| Crystal | Space group | System | Functional | Remark | Result |
|---|---|---|---|---|---|
| diamond cubic elemental silicon | - | native Si interstitial neighboring B on a lattice site, charge 0, spin 1/2, about Cs symmetry, nucleus: Si with 4 Si at 2.35 to 2.36 Å, 5.61 Å from the atom with the most spin, mean of 2 alike | HSE06 | this charge is never the stable one | atomic spin population (Voronoi partitioning) 0.021 electrons; local s-channel spin population (PAW-sphere projection) 0.003 electrons; p-projected spin magnetization within the atom's PAW sphere 0.006 electrons |
| monoclinic hafnium dioxide | P2₁/c | Fe interstitial, charge +2, spin 2, about Ci symmetry, nucleus: Hf with 7 O at 2.04 to 2.24 Å and 1 Fe at 2.54 Å, 2.54 Å from the atom with the most spin, mean of 2 alike | PBEsol on HSE06 geometries | - | atomic spin population (Voronoi partitioning) -0.025 electrons |
| 4H-carborundum | - | native C interstitial neighboring a P-for-Si substitution, 4H polytype, charge 0, spin 1/2, on the hexagonal site of Si, about Cs symmetry, nucleus: C with 4 Si at 1.85 to 1.91 Å, 2.67 Å from the atom with the most spin, mean of 2 alike | r²SCAN on HSE06 geometries | - | atomic spin population (Voronoi partitioning) 0.022 electrons |
| quartz (silicon(IV) oxide) | P3₂21 | N-for-O substitution neighboring a Ga-for-Si substitution, charge +1, spin 1/2, about C1 symmetry, nucleus: Si with 3 O at 1.59 to 1.63 Å and 1 N at 1.82 Å, 1.82 Å from the atom with the most spin | DD-PBE0 on HSE06 geometries | - | atomic spin population (Voronoi partitioning) 0.006 electrons |
| beta-trisilicon tetranitride | - | N vacancy neighboring a C-for-Si substitution, charge 0, spin 1/2, on the N site with 3 Si at a mean 1.73 Å, about Cs symmetry, nucleus: Si with 4 N at 1.72 to 1.76 Å, 2.83 Å from the atom with the most spin, mean of 2 alike | PBEsol on HSE06 geometries | - | atomic spin population (Voronoi partitioning) 0.019 electrons |